First-principles data

ScRhH6 (space group R-3m) by revTPSS => computed direct gap Eg,dir 0.748 eV